Within RPBE, Pb₂TiSnO₆ (P4mm, No. 99) is found to have an effective mass of electrons of 0.79 mₑ. Within DFT (PBEsol), Cd2Zn3S4Se (R3m) is found to have an effective mass of electrons of 0.12 mₑ. Within r²SCAN+D3(BJ), Al4PAs3 (Pmm2) (+1% biaxial strain in the (001) plane) (remark: doubtful) is found to have an effective mass of electrons of 0.33 mₑ. Within DFT (PBEsol), Ga₂Al₂SbAs₃ (P4̄m2, No. 115) is found to have an effective mass of electrons of 0.06 mₑ. SnSi₂O₆ (C2, No. 5) (under biaxial strain of -0.8% in the (001) plane) was studied in DFT (PBEsol), where its effective mass of electrons equals 0.56 mₑ. Within mBJ, FePb₂TaO₆ (C2/m, No. 12) (remark: doubtful) is found to have an effective mass of electrons of 1.28 mₑ. Within DFT-LDA, Sc₂O₂Se (I4/mmm, No. 139) is found to have an effective mass of electrons of 3.06 mₑ. Within rVV10, Mo₂SSeTe₂ (Cm, No. 8) (under +2.25% shear between [100] and [010]) (remark: doubtful: the k-points may have missed a band edge, or a crossing of bands) is found to have an effective mass of electrons of 0.74 mₑ. Pb₂Zn₂STe₃ (Pm, No. 6) was studied in DFT (PBE), where its effective mass of electrons equals 0.14 mₑ. Ga₂AlN₃ (Immm, No. 71) (+0.5% [001] uniaxial strain) was studied in optB88-vdW, where its effective mass of electrons equals 0.28 mₑ. Li₈PbO₆ (octalithium plumbate) (R3̄, No. 148) (pressurized to 2.5 GPa) was studied in LAK, where its effective mass of electrons equals 0.78 mₑ. Within DFT-LDA, α-Bi₂SeO₅ (Aem2, No. 39) (under biaxial strain of -1.5% in the (100) plane) (remark: doubtful) is found to have an effective mass of electrons of 0.70 mₑ. Cd₃Ga₂SnO₈ (Cm, No. 8) ((100) biaxial strain, ε∥ = +2%, ε⊥ = 0) was studied in PBE+D3(BJ) (remark: doubtful: the gap is so narrow that the bands may be inverted), where its effective mass of electrons equals 0.11 mₑ. Within r2SCAN meta-GGA, CdSnMgO₃ (P4mm, No. 99) is found to have an effective mass of electrons of 0.38 mₑ. Within DFT (PBEsol), YLuF₆ (P2/m, No. 10) is found to have an effective mass of electrons of 0.54 mₑ. In₄YSc₃N₈ (P3m1, No. 156) was studied in DFT-LDA, where its effective mass of electrons equals 0.20 mₑ. Within DFT (PBEsol), wurtzite boron nitride ((112̄0) biaxial strain, ε∥ = +1.6%, ε⊥ = 0) is found to have an effective mass of electrons of 0.42 mₑ. Within mBJ, NaCrSe₂ (C2/m, No. 12) (remark: not the ground state; doubtful) is found to have an effective mass of electrons of 0.89 mₑ. Al₂O₃ (alumina) (R3m, No. 160) (-1.2% [0001] uniaxial strain) was studied in PBE+D4, where its effective mass of electrons equals 0.36 mₑ. Within r²SCAN+rVV10+SOC, YSc₂Ga₂N₅ (Imm2, No. 44) (fixed YSc₂In₂N₅ cell) is found to have an effective mass of electrons of 0.17 mₑ. Ca₅ZnO₆ (P6̄m2, No. 187) was studied in optB88-vdW, where its effective mass of electrons equals 0.52 mₑ. BaSrTi₂O₆ (BST50) (Cm, No. 8) was studied in optB86b-vdW, where its effective mass of electrons equals 0.78 mₑ. SnWO₅ (Pm, No. 6) (under biaxial strain of +2.25% in the (010) plane) was studied in r2SCAN meta-GGA (remark: doubtful), where its effective mass of electrons equals 1.26 mₑ. Li7VO6 (R3) was studied in DFT (PBEsol) (remark: doubtful), where its effective mass of electrons equals 2.07 mₑ.